First-principles data

Ti5WCu2 (I4/mmm) by DFT (PBEsol) → V/N 15 Å^3/atom
Mg3CdZn2S6 (P3m1) by DFT (PBEsol) → static ε_r 8
NaBaBO3 (C2/m) by DFT (PBEsol) → ΔE_f -2.6 eV atom⁻¹
Y2Co2In (Immm), fixed Y2Ir2In cell by DFT (PBEsol) → minimum optical phonon frequency ω_min at the Γ point (imaginary modes negative) 102.6 1/cm
La2O2Se (I4/mmm), biaxially strained by -1% in the (001) plane by DFT (r2SCAN) (remark: without LO-TO splitting) → maximum zone-center phonon frequency (no LO-TO splitting) 460 1/cm
TlNbO4 (Pnc2), on the lattice of InNbO4 by HSE06+BSE → E_b (lowest direct exciton) 0.437 eV, BSE refractive index at 589 nm 2.484
In3GaAlAs5 (R3m) by DFT (r2SCAN) → calculated band gap 0.3 eV
ZrW2S5Se (Cm), at 3 GPa by hybrid DFT (HSE06) → calculated band gap 0.0 eV
SnMoS4 (Cm) by optPBE-vdW → DOS within ~0.2 eV of E_F 0.356 states/eV per atom
InGaSbN (P4/nmm) by DFT (r2SCAN) → volumetric mass density 6.570 g/cm3, avg. NN distance r_NN 2.341 Å, cell length a 5.034 Å, length of lattice vector c 6.389 Å, ⟨d⟩ from the N site to its 10 NNs 3.040 Å
Ta2ZrMoP4 (Pmm2) by rMS-RPBEl → calculated band gap 0.0 eV
CaAuAl4Ge2 (R-3m) by optB88-vdW (remark: doubtful: it includes the strain energy of another functional's geometry) → ΔE_f -0.5 eV atom⁻¹
TiNbCoSi2 (I-4m2), at 2.5 GPa by DFT (r2SCAN) → DOS within ~0.2 eV of E_F 0.645 states/eV per atom, spin polarisation in the vicinity of the Fermi level 23.54 %, maximum local spin moment 1.527 Bohr magnetons
Ba2WO5 (C2/c) by DFT (PBEsol) → average ε_∞ 4.789, zero-frequency electronic refractive index (directional average) 2.188
Hf6Nb2MoIn3 (Cmmm) by DFT (r2SCAN) → ΔE_f -0.2 eV atom⁻¹
MgScInAl (Pmmm) by DFT (r2SCAN) → cell length a 4.268 Å, unit-cell parameter b 4.320 Å, length of lattice vector c 4.377 Å, volumetric mass density 4.343 g/cm3, avg. NN distance r_NN 3.036 Å
ZrRuGa (P-62m) by hybrid DFT (HSE06) → V/N 16 Å^3/atom
Zn4SeS2Te (Cm), +2.4% uniaxial strain parallel to [100] by DFT (PBEsol) (remark: without LO-TO splitting) → maximum zone-center phonon frequency (no LO-TO splitting) 293 1/cm
AgH2N (P-42_1m) by r2SCAN+D3(BJ) → volumetric mass density 5.654 g/cm3, avg. NN distance r_NN 1.387 Å, cell length a 4.009 Å, length of lattice vector c 4.529 Å, ⟨d⟩ from the Ag site to its 8 NNs 2.535 Å
CuGaC4N4 (P-43m), uniaxial [111] strain of +1.5%, laterally clamped by DFT (PBEsol) → strain energy E_s 0.912 meV/atom, tension-positive uniaxial stress 1.003 GPa
HfZrSnTe6 (P3m1) by BEEF-vdW → V/N 34 Å^3/atom
InAl7N5P3 (Pm) by DFT (PBEsol) → bulk modulus B_0 125 GPa
Zn4SnSe5 (I4/mmm) by DFT (PBEsol) (remark: without LO-TO splitting) → maximum zone-center phonon frequency (no LO-TO splitting) 188 1/cm
Ti6HfSiC4 (P-6m2) by DFT (LDA) → V/N 12 Å^3/atom
Y3Zr2TiN6 (C2/m) by WC → DOS within ~0.4 eV of E_F 0.296 states/eV per atom
Sr2Au2ZnSi5 (Amm2) by DFT (PBEsol) → ΔE_f -0.4 eV atom⁻¹
Mg3Zn3S2Se4 (Cm), -1% uniaxial strain parallel to [010] by hybrid DFT (HSE06) → minimum optical phonon frequency ω_min at the Γ point (imaginary modes negative) 53.66 1/cm
NbMoS3Se (P3m1), +1.5% uniaxial strain along [11-20] by rVV10 → minimum optical phonon frequency ω_min at the Γ point (imaginary modes negative) 22.62 1/cm
CaScS2 (P6_3/mmc) by PET-OMAD-S (machine-learned potential) → minimum optical phonon frequency ω_min at the Γ point (imaginary modes negative) 93.47 1/cm
CaMn2Bi2 (I4/mmm), at 0.5 GPa by DFT (r2SCAN) → minimum optical phonon frequency ω_min at the Γ point (imaginary modes negative) 57.36 1/cm
RhNiCuIn (F-43m) by DFT (LDA) → DOS within ~0.2 eV of E_F 0.319 states/eV per atom, ⟨v_F⟩ 5.645 10⁵ m/s
Cr8AlIn (P-1) by hybrid DFT (HSE06) (remark: not the ground state; doubtful) → bulk modulus B_0 224 GPa